First-principles data

La2NiGa7 (P4mm) by DFT (r2SCAN) → electrons per atom (filled shells, La 5d) 2.2, band centre from the Fermi level (filled shells, La 5d) -2.61 eV, electrons per atom (filled shells, La 4f) 0.2, band centre from the Fermi level (filled shells, La 4f) -1.62 eV, electrons per atom (filled shells, Ni 3d) 8.9, band centre from the Fermi level (filled shells, Ni 3d) -1.91 eV
K3Gd(PO4)2 (P21/m) by DFT (r2SCAN) → electrons per atom (filled shells, K 3p) 6.0, band centre from the valence band top (filled shells, K 3p) -11.45 eV, electrons per atom (filled shells, Gd 5d) 1.2, band centre from the valence band top (filled shells, Gd 5d) -3.38 eV, electrons per atom (filled shells, Gd 4f) 7.1, band centre from the valence band top (filled shells, Gd 4f) -2.59 eV